When the reaction N-H* + HfCl4 → N-HfCl3* + HCl at a full inhibitor layer of aniline (bound by aniline + NH2* → C6H6N* + NH3; 3.8 per nm²), less one molecule per cell, on aminated monoclinic HfO2(001), with 3.8 bridging NH2 and 3.8 bridging OH per nm² (1.06 nm² cell, gas at 10 Pa) is calculated with transition-state theory on ωB97M-V//r2SCAN+rVV10 (remark: not checked against measurements; the slab has a lower form; with estimated vibrations), the log10 of the rate constant of the reaction from the adsorbed state in s⁻¹ (250 °C) is -0.2.
We ran transition-state theory on optB88-vdW//r2SCAN+rVV10 on the reaction O-[C3H9Si]* + Co(iPr-amd)2 → O-Co(iPr-amd)* + [C3H9Si]iPr-amd (Co(iPr-amd)2 = bis(N,N'-diisopropylacetamidinato)cobalt) at a full inhibitor layer of (dimethylamino)trimethylsilane (bound by SiMe3(NMe2) + H* → SiC3H9* + C2H7N; 2.8 per nm²) on amorphous SiO₂ surface with an OH density of 4.1 nm⁻² (lateral cell area 1.45 nm², under 10 Pa of gas) (remark: not checked against measurements; a higher saddle may lie on the way; from a constrained structure, not a true saddle; one patch of a glass that a learned potential made; the slab has a lower form; with estimated vibrations) and found that its log10 of the rate constant of the reaction from the adsorbed state in s⁻¹ (250 °C) is -20.5.